DFT results

* Al4Ir5Mo (P4/mmm): HSE06 DOS near EF (about ±0.2 eV) 0.125 states/eV per atom